Computed values

Formula	System	Theory	Remark	Result
NiGe(010)/Ge(001), O interstitial at the interface	sheet concentration of 1.55×10¹⁴ atoms/cm²	r²SCAN	another sort of site lies lower; the Fermi level reaches a band edge; an idealized interface; this method failed its lab check	barrier height for electrons (ΦB,n) 0.31 eV; p-type SBH 0.05 eV
magnesium oxide (100) with a potassium(100) overlayer	-	r²SCAN+rVV10 with HSE06 band edges	this method failed a lab check: a barrier's change between two metals on one substrate	electron injection barrier 2.22 eV; hole injection barrier 4.48 eV
N-doped MoSi2(110)/Si(111) interface (N on Si site)	sheet concentration of 1.95×10¹⁴ atoms/cm²	HSE06	another sort of site lies lower; the contact is strongly strained; an idealized interface; the same calculation in r2SCAN failed its lab check	energy change on moving the impurity from the main interface site to the Si site in the first atomic layer of MoSi2 0.00 eV; energy of an interstitial at the interface relative to the main interface site -0.71 eV; substitutional impurity energy on the silicon site in the bulk region of MoSi2, referenced to the principal interface site 3.71 eV
largely disordered Nb3Ba on amorphous ZrO2	-	r²SCAN	a learned potential made the glass; this method failed its lab check	Φm,eff 3.591 eV
zirconium dodecaboride deposited on SiGe(110)	-	r²SCAN with HSE06 band edges	this method failed its lab check	electron injection barrier 0.71 eV; hole injection barrier 0.32 eV
Ni3Sn4 deposited on indium phosphide (001)	-	r²SCAN	-	interface energy E_int 0.90 J/m2
As-doped Ti5Si3(10-11)/Si(001) interface (As on Si site)	sheet concentration of 1.69×10¹⁴ atoms/cm²	HSE06	another sort of site lies lower; the contact is strongly strained; an idealized interface; the same calculation in r2SCAN failed its lab check	segregation energy from bulk Si -1.17 eV; bulk-to-interface segregation energy ΔE_seg (Ti5Si3 bulk reference) 0.04 eV; dopant energy difference (Ti5Si3 interior minus Si interior) -1.21 eV
film of zinc(0001) on NdPdBi(110)	-	r²SCAN+rVV10	this method failed a lab check: work of separation	work of separation per unit area 1.41 J/m2
ZrRuSi deposited on gallium antimonide (001)	-	r²SCAN	-	interface energy E_int 1.10 J/m2
C54-TiSi2(111)/Si(001) interface with La substituted for Ti	sheet concentration of 1.12×10¹⁴ atoms/cm²	HSE06	a lone dopant may differ; an idealized interface; the same calculation in r2SCAN failed its lab check	segregation energy E_seg referenced to C54-TiSi2 bulk (negative = favors interface) -4.63 eV; change in n-type Schottky barrier height (doped − undoped) -0.10 eV
I4/mmm Cs2HgO2(001) on R3m RbIO3(11-20)	-	r²SCAN+rVV10	-	work of separation per unit area 0.19 J/m2; minimum atom–atom distance between film and substrate 3.25 angstrom; dipole potential step across the interface -0.37 eV
VNi2 deposited on cadmium sulfide (000-1)	-	r²SCAN with HSE06 band edges	this method failed its lab check	electron injection barrier 0.52 eV; hole injection barrier 1.64 eV
P63/mmc NiSb(10-10) on P-6m2 TaN(11-20)	-	r²SCAN+rVV10	-	work of separation per unit area 2.66 J/m2; minimum atom–atom distance between film and substrate 2.29 angstrom; ΔΦ (NiSb relative to TaN) 0.03 eV
KNdTe2(10-11) on top of indium phosphide (110)	-	r²SCAN+rVV10 with HSE06 band edges	4f levels left out	valence band offset of KNdTe2 with respect to InP 0.26 eV; conduction band offset of KNdTe2 with respect to InP 0.46 eV
film of NbIr3(111) on platinum(II) sulfide (112)	-	r²SCAN+rVV10	-	minimum atom–atom distance between film and substrate 2.29 angstrom; dipole potential step across the interface 0.22 eV
LaRh2 deposited on aluminum nitride (0001)	-	r²SCAN with HSE06 band edges	this method failed its lab check	electron injection barrier 3.10 eV; hole injection barrier 2.51 eV